Simulation summary

Ti2AlSi2Ge (C2) / SCAN (remark: doubtful: it includes the strain energy of another functional's geometry) / mixing energy relative to TiSiGe and TiAlSi in the Fdd2 structure: -11.64 meV atom⁻¹